Task: estimate the DD-r2SCANH result for KNaB2O4 [Pmn21].
Answer: difference between the lowest direct and fundamental band gaps (E_dir − Eg) in DD-r2SCANH 0.09 eV

Q: What does DFT-r2SCAN give for TaFe2 [Fd-3m]?
A: The enthalpy of formation is -0.08 eV/atom.
In the lab, TaFe2 (P63/mmc) shows a formation enthalpy of -57.8 kJ/mol, or -0.2 eV/atom.

Task: estimate the DFT-r2SCAN result for YNi2O4 [I41/a] (wavelength: 633, thickness: 10).
Answer: R(633 nm) 23 %, −Re(ε)/Im(ε) at a wavelength of 633 nm 0.00, lightness L* 58, colour coordinate a* -3, CIE b* -6 and chroma 7

Task: estimate the r2SCAN+rVV10 result for RbCd3As3 [Pm-3n].
Answer: density 5.21 g/cc, energy above the convex hull of competing phases 154 meV atom⁻¹, energy of cohesion 2.19 eV/atom and density of states at the Fermi level 0.64 per eV per atom

Task: estimate the r2SCAN+rVV10 result for PtSnS [R3].
Answer: density 9.94 g/cc, energy above the convex hull of competing phases -118 meV atom⁻¹ and energy of cohesion 4.90 eV/atom
As measured, PtSnS (orthorhombic) has a density of 10.06 g/cm³ (X-ray density).

Task: estimate the DFT-HSE06 result for Li7Bi2S2Br9 [I4/mmm].
Answer: theoretical band-gap energy 1.37 eV

Q: What does HSEsol give for Rb2PtAs2 [Cmcm]?
A: The total magnetic moment per atom is 0.00 μB per atom.

Task: estimate the DFT-HSE06 result for KScS2 [P63/mmc].
Answer: theoretical minimum direct band gap 3.71 eV